Simulation summary

crystal & symmetry & theory & remark & result \\
\hline
Ir7RhNi2 & P3m1 & PBEsol & - & mass density 19.38 g/cm^3; ⟨dNN⟩ 2.621 Å; cell length a 2.697 Å; c-axis length 21.29 Å; Ir-site bond length averaged over the 12 nearest neighbours 2.676 Å \\
La4SnSbTe2 & P2/m & r2SCAN & - & mass density 6.199 g/cm^3; ⟨dNN⟩ 3.247 Å; cell length a 8.026 Å; b 4.636 Å; c-axis length 8.029 Å; β angle of the conventional unit cell 109.5 deg \\
Pt10CoNi & P2/m & r2SCAN & not the ground state & mass density 19.09 g/cm^3; ⟨dNN⟩ 2.657 Å; cell length a 5.416 Å; b 4.703 Å; c-axis length 7.190 Å; β angle of the conventional unit cell 100.8 deg \\
C6F8O4 & P-1 & r2SCAN+D3(BJ) & - & mass density 2.227 g/cm^3; ⟨dNN⟩ 1.300 Å; cell length a 4.408 Å; b 5.296 Å; c-axis length 9.815 Å; mean first-shell distance at the F site 1.324 Å \\
Co13Fe3 & Amm2 & PBEsol & - & mass density 9.168 g/cm^3; ⟨dNN⟩ 2.442 Å; cell length a 6.980 Å; b 6.949 Å; c-axis length 6.972 Å; Co-site bond length averaged over the 12 nearest neighbours 2.461 Å \\
AgRh2CoAl4 & R-3m & r2SCAN & - & mass density 7.408 g/cm^3; ⟨dNN⟩ 2.495 Å; cell length a 4.219 Å; c-axis length 20.97 Å; Ag-site bond length averaged over the 8 nearest neighbours 2.662 Å \\
PbCd2HgSe4 & C2 & HSE06 & - & mass density 6.212 g/cm^3; ⟨dNN⟩ 2.706 Å \\
Ge4SSeTe2 & I-42m & PBEsol & - & mass density 4.813 g/cm^3; ⟨dNN⟩ 2.619 Å; cell length a 5.481 Å; c-axis length 15.09 Å; Ge-site bond length averaged over the 4 nearest neighbours 2.707 Å \\